{"compound": "ordered ZnS0.6Se0.2Te0.2", "space_group": "R3m", "system": "(10-10) biaxial strain, ε = +3%", "method": "PET-OMat-S (machine-learned potential)", "V/N [Å³ per atom]": 23}
{"compound": "Mo3Si4V", "space_group": "Pmmm", "method": "hybrid DFT (HSE06)", "V/N [Å³ per atom]": 14}